First-principles data

[r2SCAN+rVV10] KAgCO3 in Ibca (remark: no self-trapped carrier was found): hole self-trapping energy = 0.00 eV
[r²SCAN] MgZnO2 in Pna21: hole self-trapping energy = 0.22 eV, single-particle level of the hole polaron measured from the VBM = 0.76 eV
[r²SCAN] Sr3SiO5 in P4/ncc: hole self-trapping energy = 0.78 eV, single-particle level of the hole polaron measured from the VBM = 1.89 eV, O-centered hole polaron level depth = 1.89 eV
[r²SCAN] chalcopyrite BeSnP2 (remark: no self-trapped carrier was found): hole self-trapping energy = 0.00 eV